Within HSE06 hybrid DFT, a Be substitutional on In in bixbyite indium oxide (charge +1, spin 1, on the In site with 6 O at a mean 2.19 Å, about C1 symmetry, nucleus: In with 6 O at 2.14 to 2.32 Å, 2.24 Å from the atom with the most spin) (remark: a lower, rearranged state exists; the sign means little, as η is near 1) is found to have an indium-115 quadrupole coupling constant eQV_zz/h of 179 MHz and an asymmetry parameter of the electric-field-gradient (EFG) tensor of 0.91.